## TiNi₂SiO₆ (P1̄)
r2SCAN+U results
maximum on-site magnetic moment: 1.71 μB
magnetization: 0.00 T
min(E_non-FM) − EFM: -3 meV per magnetic atom

## Sc₂NiO₄ (Fd3̄m)
r2SCAN+U results
V/N: 11.9 Å³ per atom

## VNi₃O₅ (P1̄)
r2SCAN+U results
E_form: -1.62 eV per atom

## Ni2GaAlS5 (R3m)
r2SCAN+rVV10 results
crystal density: 3.94 g/cm3
energy relative to competing phases: 59 meV/atom
energy of cohesion: 4.30 eV per atom
electronic DOS g(EF): 0.33 per eV per atom

## BiInCdTe (P2/m)
r2SCAN+rVV10 results
calculated energy gap: 0.00 eV

## Sn₂In₂O₅ (C2/c)
r2SCAN+rVV10 results
V/N: 16.1 Å³ per atom

## Al₅N₄ (Cm)
r2SCAN results
crystal density: 3.15 g/cm3
energy relative to competing phases: 43 meV/atom
energy of cohesion: 5.53 eV per atom
electronic DOS g(EF): 0.05 per eV per atom

## Mg₃Co₉Si₁₆O₃₉CNF₉ (P1)
r2SCAN+U results
V/N: 15.1 Å³ per atom